Q: What does GFN1-xTB (tight binding) give for LiMo3Se6 (P-3m1) (remark: doubtful: it relaxed to a cell whose proportions differ from the given one's by over 8%)?
A: The elastic tensor component C33 is 103.0 GPa and the elastic tensor component C44 is 18.02 GPa.

Q: What does PBE+D3(BJ) give for 3R-WS2 (R3m, rhombohedral)?
A: The elastic tensor component C33 is 60.35 GPa, the elastic tensor component C44 is 22.49 GPa and the Voigt-Reuss-Hill Poisson ratio ν_VRH is 0.203.